crystal	case	method	remark	infrared intensity (per cell, field normal to the surface) [km/mol]
α-cristobalite SiO2(101) with 4.9 single silanols per nm²	band of the bend of OH bonded to Si (mixed with the rock of CH3 bonded to N; the higher in wavenumber of 2 such; one mode per cell) at the reacting site after the step Hf-O-H* + SiH(NMe2)3 → Hf-O-SiH(NMe2)2* + HNMe2 (earlier: HfCl4 binds at O-H and loses Cl as HCl, then H2O replaces the grafted group's Cl with OH, releasing HCl (three times)), 1.6 nm² cell	r2SCAN+rVV10	not checked against measurements; the product may have lower forms	31